formula	symmetry	case	functional	remark	result
Nb (niobium)	Im-3m	freestanding 2.99 nm (100) film, 18 ML, T = 300 K, I ∥ [001], atomic-sphere projection	r²SCAN	-	relative contribution of atomic layer 7 from the top to the ballistic conductance 6.7 %; relative contribution of atomic layer 8 from the top to the ballistic conductance 6.3 %; relative contribution of atomic layer 9 from the top to the ballistic conductance 6.5 %
RuAl (ruthenium aluminide)	Pm-3m	substitutional vanadium impurity at the Ru site	RPBE	not checked against measurements	relative formation energy of V (most stable site = 0) under extreme Ru-rich conditions, at which a native defect forms at no energy cost 2.69 eV; relative formation energy of V (most stable site = 0) under extreme Al-rich conditions, at which a native defect forms at no energy cost 0.61 eV; E_f − E_f,min for V sites at mid-range chemical potentials 1.65 eV
SiO2(101) surface in the α-cristobalite phase with a silanol number of 4.9 OH/nm² (single silanols)	-	etch step (*CH2)(*O)2SiF + HCl(g) → (*CH2)(*O)SiClF + *OH (HCl breaking the Si-O back bond; CH2 in place of one of the site's O neighbours), cell area 1.63 nm²	rev-vdW-DF2//r2SCAN+rVV10	not checked against measurements	E_ads = E(surface + reactant) − E(surface) − E(reactant) -0.33 eV; reaction energy from separated reactants to product 0.81 eV; reaction energy from separated reactants to product at the most favorable site found 0.14 eV
surface reaction CHNH2_ads → CNH2_ads + H_ads on HfN(100), Hf/N termination	-	-	optB88-vdW//rev-vdW-DF2	the same calculation in rev-vdW-DF2 missed its lab check; the program warned about an electronic state	activation energy (Ea) relative to the adsorbed reactant state 1.27 eV
gaseous Mo(cod)(CO)2	-	name: dicarbonyl(1,5-cyclooctadiene)molybdenum	ωB97M-V without VV10//ωB97X-D3(BJ)	-	dipole moment 4.68 D
Ru(0001) with a quarter monolayer of atomic oxygen adsorbed at hcp hollows in a (2×2) arrangement	-	surface Ru atom (bonded to 9 Ru, and to P of the adsorbate; 1.2 Å below the adsorbate-free surface's top heavy atom; one of 2 alike) beside reacted PCl3 (split into ClP (on O and Ru) and 2 × Cl (on Ru)), surface coverage 0.99 nm⁻²	r2SCAN ΔSCF on r2SCAN+rVV10 geometries	its lab check passed, but had no case like this; other products may be lower	Ru 3d5/2 binding energy (referenced to the Fermi level, calibrated to one measured line) 279.76 eV; Ru 3d5/2 CLS relative to the substrate component -0.23 eV; Ru 3d5/2 CLS in the initial-state approximation, relative to the substrate peak -0.28 eV; Ru 3d5/2 core-level shift from the substrate line (final-state part only) 0.05 eV
step AlCl(ad) + H(ad) → HCl(ad) + Al(ad) on the Ir (111) facet	-	-	rev-vdW-DF2	this method missed its lab check; no saddle was found on the path	barrier along the proposed path, relative to the separately adsorbed reactants 2.17 eV
reaction Si2H6* + Br* → SiH3SiH2* + HBr* on Si-terminated C54-TiSi2(111) precovered with 8.8 Br per nm²	-	supercell area of 1.36 nm²	rev-vdW-DF2	this method missed its lab check on clean surfaces' barriers; the surface itself rearranges; an adsorbed state may be short-lived; the layer rearranges into a higher form than its reference, and a lower one may exist; the layer has a lower arrangement that the search missed; the barrier may be too high, as the path starts above the reactants' lowest state; the layer rearranges into a lower form than its reference; the search may have missed a lower arrangement of the layer; may include a further rebuilding of the surface; the layer is metastable	transition-state energy relative to the separately adsorbed products 0.80 eV